First-principles data

According to AM05, NiRuF6 (P312) (-1% uniaxial strain along [1-100]) has a magnetic moment of 0.5 μB per atom.
At the HSE06 level, NaAgMnTe2 (Cm) (at 1.5 GPa) shows a largest spin moment on one atom of 4.446 μB.
According to WC, TaNi4 (R-3m) has a magnetic moment of 0.3 μB per atom.
At the r2SCAN+D3(BJ) level, C<sub>14</sub>H<sub>10</sub>In<sub>2</sub>Cl<sub>4</sub>O<sub>4</sub> (P-1, #2) shows a formation energy of -0.5 eV per atom.
At the r2SCAN+rVV10 level, Sn<sub>2</sub>GeSe<sub>6</sub> (P-3m1, #164) shows a hole mass (harmonic mean over directions) of 1.098 m_e.
At the mBEEF level, Pb<sub>4</sub>GeTe<sub>5</sub> (I4, #79) shows an electron effective mass of 0.37 electron masses.
According to rev-vdW-DF2, MoSrF<sub>6</sub> (R-3m, #166) has a theoretical band gap of 0.0 eV.
At the rVV10 level, ReWMoTaSe<sub>8</sub> (Pmm2, #25) shows a density of states within about 0.4 eV of the Fermi level of 0.470 states/eV per atom.